DFT results

Compound, Symmetry, Theory, n_max − n_min, RI, measured
Mg2Si2AsP3, C2, "r²SCANh, of the electrons alone, at long wavelengths", 0.054, 2.757, -
ZnTiN2 (zinc titanium nitride), Pna2_1, "r²SCANh, of the electrons alone, at long wavelengths", 0.082, 2.601, -
CsBe2(BO3)F2 (CBBF), R32, "r²SCANh, of the electrons alone, at long wavelengths", 0.057, 1.485, size of the birefringence 0.058 (at 1014 nm)
RaSr3Zr4O12, P4/mmm, "r²SCANh, of the electrons alone, at long wavelengths", 0.001, 2.027, -
Sc3Al5O12, Ia-3d, "r²SCAN0, of the electrons alone, at long wavelengths", 0.000, 1.834, -
CdGa4As4S, Cm, "r²SCANh, of the electrons alone, at long wavelengths", 0.037, 3.090, -
Na4MgIn(PO4)3, R3c, "HSE06, of the electrons alone, at long wavelengths", 0.020, 1.571, -
Al2Te2O5(TeO3)2, P1, "HSE06, of the electrons alone, at long wavelengths", 0.141, 1.683, -
zircon-type scandium vanadate, I4_1/amd, "r²SCAN, of the electrons alone, at long wavelengths", 0.187, 2.160, -
K2Mg2Si2O7, P-31m, "r²SCAN, of the electrons alone, at long wavelengths", 0.018, 1.672, -
InNb3O9, P2_1, "r²SCAN, of the electrons alone, at long wavelengths", 0.052, 2.326, -
SnTe (tin telluride), Pnma, "r²SCAN, of the electrons alone, at long wavelengths", 0.739, 4.494, SnTe (Fm-3m): refractive index 6.5
LiCuO, I4/mmm, "r²SCAN, of the electrons alone, at long wavelengths", 0.143, 2.333, -
Ga27As25N2, P1, "r²SCAN, of the electrons alone, at long wavelengths", 0.018, 3.485, -
double perovskite NiMnSc2O6, -, "HSE06, on the structure from r²SCAN, of the electrons alone, at long wavelengths", 0.071, 2.313, -
wolframite-type manganese molybdate, -, "HSE06, on the structure from r²SCAN+U+rVV10, of the electrons alone, at long wavelengths", 0.234, 2.395, "MnMoO4 (C2/m): refractive index 2.11 (mean index, strongly birefringent)"